## ordered CaNi₂Ge₀.₅Si₁.₅ (#115)
r2SCAN results
mean Bader effective charge QB of Ca: 1.38 e
mean Bader effective charge QB of Ni: -0.62 e
mean Bader effective charge QB of Ge: -0.14 e
mean Bader effective charge QB of Si: -0.04 e

## FeTaTe2 (P21/c)
r2SCAN+rVV10 results
theoretical E_gap with SO coupling: 0.00 eV